Task: estimate the r²SCAN result for Sn3Si2 (space group #44) (ε_[010] = -1%, uniaxial).
Answer: lattice constant a 4.304 Å, lattice constant b 4.284 Å, lattice constant c 30.89 Å, density 4.808 g/cm³, mean distance to the nearest neighbour 2.600 Å and shortest distance from Si to its first shell of neighbours 2.477 Å

Q: What does PBEsol give for InGaB2N4 (space group I-42m)?
A: The static permittivity is 13.7.

Q: What does HSE06 give for La3P2Te (space group Immm)?
A: The lowest optical phonon at the zone centre (negative if imaginary) is 71.79 cm⁻¹.

Task: estimate the PBEsol result for Y2ZrInO (space group P4/mmm).
Answer: bulk modulus 102 GPa

Task: estimate the PBEsol result for potassium peroxide (KO) (space group #187).
Answer: lowest optical phonon at the zone centre (negative if imaginary) 100.3 cm⁻¹

Q: What does PET-OMat-S (machine-learned potential) give for Ca4PdZn (space group #123)?
A: The bulk modulus is 26 GPa.

Q: What does LDA give for LaPtBiO6 (space group #149)?
A: The mean electron mass is 0.93 m_e.

Q: What does r²SCAN give for Mg7Sn (space group P-6m2)?
A: The resistivity from phonons at 300 K (in the basal plane) is 15.79 μΩ cm, the resistivity from phonons at 300 K (along c) is 12.80 μΩ cm, the electron-phonon coupling constant λ is 0.443 and the electrons' mean free path at 300 K is 9.428 nm.

Q: What does SOGGA give for IrPdCuGa (space group #216) (under biaxial strain of +2% in the (001) plane) (remark: without LO-TO splitting)?
A: The top optical phonon is 219 cm-1.

Q: What does r²SCAN give for Mg3Sc3Au2 (space group #189) (at the lattice parameters of Mg3Sc3Rh2)?
A: The density of states within about 0.2 eV of the Fermi level is 0.726 states/eV per atom.

Q: What does r2SCAN+D3(BJ) give for Zr2Te4SeS (space group #6)?
A: The calculated band gap is 0.00 eV.

Q: What does PET-OMat-S (machine-learned potential) give for CsNa2SbSe4 (space group I-42m)?
A: The bulk modulus is 16 GPa.

Task: estimate the r²SCAN result for gold (Au) (under biaxial strain of +1.5% in the (111) plane) (remark: doubtful: the k-mesh, or the interpolation on it, may be too coarse).
Answer: phonon-limited resistivity at 300 K 3.0 μΩ cm
In the lab, unstrained Au (Fm-3m) shows a resistivity of 2.22 μΩ cm (293 K).

Q: What does MS1 give for Cd2PbS2Te (space group P3m1) (on the lattice of Cd2HgS2Te)?
A: The calculated band gap is 0.95 eV.

Task: estimate the r²SCAN result for Ba2ScBiO6 (space group #148) (remark: doubtful).
Answer: volume 14.7 Å³/atom

Task: estimate the GW (G0W0@PBE) result for In5Ga2P5As2 (space group #160) (P = 2 GPa).
Answer: calculated smallest direct gap 0.971 eV

Task: estimate the HISS result for AlB2-type yttrium disilicide (ε_[1-100] = +3.6%, uniaxial).
Answer: calculated band gap 0.00 eV
In experiments on unstrained YSi2 (phase not stated), the band gap is 0 eV (metallic, no gap).

Q: What does PET-OMat-S (machine-learned potential) give for Hf2InN (space group #194)?
A: The volume is 17.0 Å³/atom.

Q: What does PET-OMat-S (machine-learned potential) give for LuNiCuZn (space group #160)?
A: The shear modulus (Hill average) is 33.58 GPa, the Young's modulus (Hill average) is 88.69 GPa, the elastic constant C11 is 165.8 GPa, the elastic constant C12 is 81.67 GPa, the elastic constant C13 is 50.18 GPa and the elastic constant C33 is 92.70 GPa.

Task: estimate the PBEsol result for Ti2Se3 (space group #167) (under biaxial strain of +0.5% in the (0001) plane).
Answer: density of states within about 0.2 eV of the Fermi level 0.798 states/eV per atom, energy relative to the unstrained cell 0.331 meV/atom and mean in-plane stress, positive in tension 0.598 GPa

Task: estimate the PBEsol result for barium hexafluorostannate (BaSnF6) (space group #166).
Answer: energy of formation -3.10 eV/atom

Task: estimate the MS-PBEl result for MgGdPtGe2 (space group #119).
Answer: calculated band gap 0.00 eV

Q: What does r²SCAN give for NaSrTlCl6 (space group P312)?
A: The lowest optical phonon at the zone centre (negative if imaginary) is 17.01 cm⁻¹, the mean electronic relative permittivity is 2.921 and the long-wavelength refractive index (mean over directions) is 1.709.

Task: estimate the LAK result for CsZnAgSe2 (space group Cmme) (remark: doubtful: it includes the strain energy of another functional's geometry).
Answer: energy of formation -0.90 eV/atom